First-principles data

Ti13Nb3N16 in #221, Va_N^×, N-rich by r2SCAN meta-GGA -> formation energy E_f 0.62 eV
NaBa2Sr2SiS4 in #81, Va_S^×, S-rich by r2SCAN meta-GGA -> formation energy E_f 5.03 eV